Crystal	Symmetry	Functional	Remark	ΔH_f [eV per atom]
Fe1 O2 Zn1	P4/mmm	PW91	-	-1.07
Li1 Se4 Ti2	Fd-3m	MACE-MPA-0 (machine-learned potential)	-	-1.15
Fe9 Ga2 Si1	I4/mmm	PBE	-	-0.16
YNi	Pm-3m	r2SCAN+rVV10	doubtful: it includes the strain energy of another functional's geometry	-0.34
PtSn3P2	P1	BLYP	doubtful: it includes the strain energy of another functional's geometry	-0.13
Li8CrO6	R-3	PBEsol	-	-1.95
Mg5 O6 Zn1	C2/m	LDA	-	-2.64
Hg1 S2 Sn1	R-3m	PBE	doubtful: it includes the strain energy of another functional's geometry	-0.20
As4 Ba1 La1 Pd4	C2/m	SevenNet-l3i5 (machine-learned potential)	-	-0.85
Ga2 Pt2 Sc1 Ta1	Pmc2_1	r2SCAN	-	-0.80
Al1 P3 Sb2	P3m1	PBE	-	0.00
Li2 Mg1 Sb1	P6_3/mmc	r2SCAN	-	-0.40
tetradymite-type Sb2SeTe2	R-3m	SevenNet-0 (machine-learned potential)	doubtful: it includes the strain energy of another functional's geometry	-0.20
AuGaSe2	P3m1	PBEsol	-	-0.18
Mn1 Pb2 Sr1	I4/mmm	PET-OMat-S (machine-learned potential)	not the ground state	-0.05
MnSi2	I4/mmm	PBE	-	-0.33